Calculated properties

delafossite CuTaN2 in R-3m / r2SCAN / magnetic moment 0.0 μB per atom